Simulation summary

r2SCAN meta-GGA gives tetragonal Y₂NiAg (space group P4/mmm) an ε1 at 633 nm of -1.8 and a dielectric loss factor ε″ at 633 nm wavelength of 8.5.